First-principles data

r²SCAN on HSE06 geometries predicts that a P–F defect pair (P_{Si}–F_{O}) in low quartz (SiO2) (charge -1, spin 1/2, about C1 symmetry, nucleus: Si with 3 O at 1.67 to 1.71 Å, 1 F at 1.69 Å and 1 P at 2.47 Å, 2.47 Å from the atom with the most spin) (remark: this charge is never the stable one) has a Voronoi spin population of the atom of 0.252 electrons.
r²SCAN gives the (311) TiN surface (Fm-3m) (15.3 Å slab, relaxed in the 1×1 cell, cut between atomic planes 0.64 Å apart, with N outermost on one side and Ti on the other, on the side cut with Ti outermost, for the Ti atom 2.39 Å below the outermost atom) (remark: r2SCAN probably overstates the clean faces' magnetism) an outward displacement from the ideal bulk position of -0.02 Å, a lateral displacement relative to the bulk-terminated position of 0.04 Å, a q_Bader of 1.75 e, a closest Ti-N contact of 2.096 Å and a local magnetic moment of 0.00 μB.
rev-vdW-DF2 predicts that the reaction CH3N(CH)CH* → CH3NCH* + CH* on Ni(111) (remark: not checked against measurements) has an energy of reaction with all species adsorbed separately of -0.52 eV.
r²SCAN+rVV10//rev-vdW-DF2 predicts that the dissociation step *BHN(CH3)2 → *N(CH3)2 + *BH on the (110) facet of W (remark: not checked against measurements) has an energy of reaction with all species adsorbed separately of 0.30 eV.
RPBE gives InCu4Ca (F-43m) (remark: not checked against measurements) a G/A (ballistic) across (001) of 0.599 ×10¹⁵ S/m², a G/A (ballistic) across (110) of 0.645 ×10¹⁵ S/m², a G/A (ballistic) across (111) of 0.636 ×10¹⁵ S/m² and a ⟨G/A⟩ in the ballistic limit, averaged over all plane normals of 0.627 ×10¹⁵ S/m².
rev-vdW-DF2//r²SCAN+rVV10 predicts that the reaction [C4H7O2]* + HfCp(NMe2)3 → NMe2* + [C4H7O2]Hf(C5H5)(NMe2)2* (HfCp(NMe2)3 = (cyclopentadienyl)tris(dimethylamido)hafnium) at a full inhibitor layer of butanoic acid (bound by nPrCOOH → C4H7O2* + ½ H2; 6.3 per nm²) on Ru(0001) (clean surface) (1.57 nm² cell) (remark: not checked against measurements; a surface atom is drawn up, over an unknown barrier; from a constrained structure, not a true saddle; its electronic state is in doubt) has a ΔETS (vs. separated reactants) of 11.90 eV and an activation energy Ea referenced to the adsorbed state of 12.44 eV.
LAK with a full core hole on r²SCAN geometries gives an O atom (of a hydroxyl; neighbours Zn at 2.05 Å (which has 4 O), Zn at 2.09 Å (4 O), Zn at 2.13 Å (5 O); H at 0.968 Å; 0.97 Å from the defect) at interstitial H (charge +1; as a hydroxyl; nearest metals Zn at 2.3 Å, Zn at 2.4 Å, Zn at 2.5 Å, Zn at 2.6 Å and Zn at 2.7 Å) in amorphous In-Zn oxide (In:Zn = 1:3) (remark: such values missed their lab check; a learned potential made the glass) an O K-edge NEXAFS onset shift referenced to the same atom without the defect of 1.64 eV and an O K-edge NEXAFS centroid shift referenced to the same atom without the defect of 0.66 eV.
r²SCAN + Boltzmann transport with a constant mean free path predicts that Cu4La3P4O2 (I4/mmm) (r2SCAN structure) (remark: this method missed its lab check; a component's sign depends on the scattering that is assumed; may not be converged; so anisotropic that a polycrystal's value can lie far from the mean) has an initial slope dρ_H/dB of the ordinary Hall resistivity for B ∥ a at 295 K (negative if electron-like) of 14.1 ×10⁻¹⁰ m³/C, a RH (ordinary, B → 0, B ∥ c, T = 295 K, negative if electron-like) of 3.83 ×10⁻¹⁰ m³/C and an ordinary Hall coefficient R0 in the weak-field limit at 295 K, averaged over directions (negative for electron-like carriers) of 10.7 ×10⁻¹⁰ m³/C.